First-principles data

SiIn in I4̄m2, no. 119, pressure: 1.5 GPa by PW91 -> average DOS within approximately ±0.2 eV of the Fermi level 0.509 states/eV per atom, ⟨v_F⟩ 10.08 10⁵ m/s
CsCl-type YZn by revPBE -> average DOS within approximately ±0.2 eV of the Fermi level 1.108 states/eV per atom, ⟨v_F⟩ 3.142 10⁵ m/s